DFT results

At the ωB97M-V/SMD//B3LYP-D4 level, the aqueous cleavage of the Ge-Ge bond of Ge(SiH3)2(OH)-GeH3 (a cluster model of SiGe) by water (3 further explicit waters, in pure water, associative path) (remark: this method missed its lab check; ωB97M-V's barriers for Ge and SiGe are far above those from measured etch rates) shows an electronic part (gas phase) of the Gibbs activation barrier at 25 °C of 130.7 kJ mol⁻¹, a continuum solvation term of the activation Gibbs energy ΔG‡ at 25 °C of -33.8 kJ mol⁻¹, a ΔZPE‡ at 25 °C of 1.7 kJ mol⁻¹, a thermal enthalpy part of the Gibbs energy barrier at 25 °C of -3.1 kJ mol⁻¹ and an entropic contribution (−TΔS‡) to the Gibbs free energy of activation at 25 °C of 49.8 kJ mol⁻¹.

According to r2SCAN+rVV10//rev-vdW-DF2, the reaction Ir(EtCp)* → Ir(cyclo[C(CHCH3)CHCHCHCH])* + H* on Ir(211) (remark: this method puts whole depositions too far uphill) has a reaction energy for separately adsorbed reactants and products of -1.03 eV.